{"formula": "CdZnO₂", "sg": "#160", "xc": "hybrid DFT (HSE06)", "computed minimum direct band gap [eV]": 1.41, "computed band gap including spin-orbit coupling [eV]": 1.40}
{"formula": "MnSb4S7", "sg": "C2/m", "xc": "hybrid DFT (HSE06)", "computed minimum direct band gap [eV]": 1.16, "computed band gap including spin-orbit coupling [eV]": 1.04}
{"formula": "Li₈AmO₆", "sg": "#148", "xc": "hybrid DFT (HSE06)", "computed minimum direct band gap [eV]": 2.71}
{"formula": "K₂Sr₃Mn₂(P₂O₇)₃", "sg": "#4", "xc": "hybrid DFT (HSE06)", "computed minimum direct band gap [eV]": 5.51}
{"formula": "K4MnS4", "sg": "P42/nmc", "xc": "hybrid DFT (HSE06)", "computed minimum direct band gap [eV]": 0.76}
{"formula": "CaCe₂Se₂F₄", "sg": "#139", "xc": "hybrid DFT (HSE06)", "computed minimum direct band gap [eV]": 2.02}
{"formula": "C9H9CrNO7", "sg": "Cc", "xc": "hybrid DFT (HSE06)", "computed minimum direct band gap [eV]": 3.81, "computed band gap including spin-orbit coupling [eV]": 3.80}
{"formula": "RbPbFeBr₅", "sg": "#15", "xc": "hybrid DFT (HSE06)", "computed minimum direct band gap [eV]": 3.50, "computed band gap including spin-orbit coupling [eV]": 3.21}
{"formula": "C₂H₁₄N₂O₁₆P₄Sc₂", "sg": "#13", "xc": "hybrid DFT (HSE06)", "computed minimum direct band gap [eV]": 7.23, "computed band gap including spin-orbit coupling [eV]": 7.21}
{"formula": "Na₃Cu₃Sb₂", "sg": "#166", "xc": "hybrid DFT (HSE06)", "computed minimum direct band gap [eV]": 1.17, "computed band gap including spin-orbit coupling [eV]": 0.69, "computed minimum vertical band gap in the presence of SOC [eV]": 1.03}
{"formula": "Rb₂Hg₃Cl₈", "sg": "#12", "xc": "r²SCAN+rVV10", "computed minimum direct band gap [eV]": 3.41, "computed band gap including spin-orbit coupling [eV]": 3.24}
{"formula": "Tb₃Si₂O₆Cl₅", "sg": "#12", "xc": "hybrid DFT (HSE06)", "remark": "4f levels left out", "computed minimum direct band gap [eV]": 6.24}
{"formula": "NaSrInBr₆", "sg": "#163", "xc": "r²SCAN+rVV10", "computed minimum direct band gap [eV]": 3.01}
{"formula": "Cs₄PuO₅", "sg": "#79", "xc": "hybrid DFT (HSE06)", "computed minimum direct band gap [eV]": 3.11}
{"formula": "delafossite PrCuO₂", "xc": "hybrid DFT (HSE06)", "remark": "4f levels left out", "computed minimum direct band gap [eV]": 3.81}
{"formula": "C4H6O3", "sg": "P21/c", "xc": "hybrid DFT (HSE06)", "computed minimum direct band gap [eV]": 6.36, "computed band gap including spin-orbit coupling [eV]": 6.28}
{"formula": "LiCaBiF₆", "sg": "#163", "xc": "hybrid DFT (HSE06)", "computed minimum direct band gap [eV]": 6.62, "computed band gap including spin-orbit coupling [eV]": 5.60, "computed minimum vertical band gap in the presence of SOC [eV]": 5.61}
{"formula": "Yb₂MgS₄", "sg": "#227", "xc": "DFT (r2SCAN)", "computed minimum direct band gap [eV]": 0.20, "computed band gap including spin-orbit coupling [eV]": 0.09, "experimental value": "band gap 2.5 eV (cubic)"}
{"formula": "Na₆VF₁₂", "sg": "#2", "xc": "hybrid DFT (HSE06)", "computed minimum direct band gap [eV]": 2.48}
{"formula": "Ba₂InAlO₅", "sg": "#194", "xc": "hybrid DFT (HSE06)", "computed minimum direct band gap [eV]": 3.43, "computed band gap including spin-orbit coupling [eV]": 3.41}
{"formula": "triclinic RbNbO₃", "xc": "DFT (r2SCAN)", "computed minimum direct band gap [eV]": 4.00}
{"formula": "DyAcPdTe₃", "sg": "#11", "xc": "hybrid DFT (HSE06)", "remark": "4f levels left out", "computed minimum direct band gap [eV]": 0.35}
{"formula": "LiBa2AgO4", "sg": "P4/mmm", "xc": "DFT (r2SCAN)", "computed minimum direct band gap [eV]": 0.96}
{"formula": "Rb₂Li₃Br₅", "sg": "#12", "xc": "hybrid DFT (HSE06)", "computed minimum direct band gap [eV]": 5.71, "computed band gap including spin-orbit coupling [eV]": 5.59, "computed minimum vertical band gap in the presence of SOC [eV]": 5.59}
{"formula": "RbKPdSe2", "sg": "Imm2", "xc": "hybrid DFT (HSE06)", "computed minimum direct band gap [eV]": 2.42, "computed band gap including spin-orbit coupling [eV]": 1.73}
{"formula": "Ni₃O(OH)₄", "sg": "#164", "xc": "hybrid DFT (HSE06)", "computed minimum direct band gap [eV]": 4.67}
{"formula": "Li4TcH6", "sg": "C2/c", "xc": "hybrid DFT (HSE06)", "computed minimum direct band gap [eV]": 1.61}
{"formula": "CrF₅", "sg": "#15", "xc": "hybrid DFT (HSE06)", "computed minimum direct band gap [eV]": 2.48}
{"formula": "CaAg₂InCl₈", "sg": "#10", "xc": "hybrid DFT (HSE06)", "computed minimum direct band gap [eV]": 0.73}
{"formula": "Sr₂Si₂O₅(OH)₂·H₂O", "sg": "#43", "xc": "hybrid DFT (HSE06)", "computed minimum direct band gap [eV]": 6.80, "computed band gap including spin-orbit coupling [eV]": 6.80}
{"formula": "Na₂ZnPtO₄", "sg": "#10", "xc": "hybrid DFT (HSE06)", "computed minimum direct band gap [eV]": 3.08, "computed band gap including spin-orbit coupling [eV]": 2.71, "computed minimum vertical band gap in the presence of SOC [eV]": 3.10}
{"formula": "C₁₁H₁₂Cl₃NO₃", "sg": "#2", "xc": "hybrid DFT (HSE06)", "computed minimum direct band gap [eV]": 4.88, "computed band gap including spin-orbit coupling [eV]": 4.87}